Simulation summary

crystal  space group  case  theory  result
TaWN2  Cm  -1.6% biaxial strain in the (001) plane  r²SCAN  unit cell dimension a 16.62 Å; unit-cell parameter b 3.060 Å; c-axis lattice parameter 5.670 Å; calculated density 13.57 g/cm3; average nearest-neighbor distance 2.006 Å; shortest Ta–neighbor distance in the first coordination shell 1.986 Å
trigonal Al4 Ga1 N6 Sc1  No. 156  -  PET-OMAD-S (machine-learned potential)  elastic stiffness constant C44 71.16 GPa